Calculated properties

According to HSE06 on r²SCAN geometries, SnO2:Zr (P42/mnm, 3.12% of Sn sites, [Zr] = 8.6×10²⁰ cm⁻³) (periodic charge-neutral doping, pristine r2SCAN lattice constants, SOC not included) (remark: not checked against measurements) has a mean energy of the lowest Zr d level in the conduction band (above the valence band edge) of 5.79 eV, a bottom of the lowest Zr d level in the conduction band (above the valence band edge) of 5.62 eV, a top of the lowest Zr d level in the conduction band (above the valence band edge) of 5.96 eV, a filling of the lowest Zr d level in the conduction band of 0.0 % and a share on Zr of the lowest Zr d level in the conduction band of 48 %.

At the DFT (r2SCAN) level, β-Ga2O3 (C2/m) with substitutional Zr_Ga at a concentration of 3.2×10²¹ cm⁻³ (8.33% of Ga sites) (periodically repeated neutral dopants, site with 6 O neighbors, r2SCAN lattice constants of the pristine host, no SOC) (remark: not checked against measurements) shows a mean energy of the lowest Zr d level in the conduction band (above the valence band edge) of 5.13 eV, a bottom of the lowest Zr d level in the conduction band (above the valence band edge) of 4.89 eV, a top of the lowest Zr d level in the conduction band (above the valence band edge) of 5.22 eV, a filling of the lowest Zr d level in the conduction band of 4 % and a share on Zr of the lowest Zr d level in the conduction band of 64 %.